Simulation summary

Ga3Ti [No. 221] was studied in r²SCAN+SOC, where its density of states within about 0.2 eV of the Fermi level equals 0.536 states/eV per atom.